Computed values

Ag<sub>2</sub>CdGeTe<sub>3</sub>S (No. 1); GGA-PBEsol; ΔH<sub>mix</sub> relative to Ag<sub>2</sub>CdGeTe<sub>4</sub> (I-4) and Ag<sub>2</sub>CdGeS<sub>4</sub> (I-4) 15.48 meV atom⁻¹
Ag<sub>2</sub>CdGeTe<sub>2</sub>S<sub>2</sub> (No. 5); PET-OMat-S (machine-learned potential) (remark: doubtful: the cell and its end members may not have kept one structure); ΔH<sub>mix</sub> relative to Ag<sub>2</sub>CdGeTe<sub>4</sub> (I-4) and Ag<sub>2</sub>CdGeS<sub>4</sub> (I-4) 29.11 meV atom⁻¹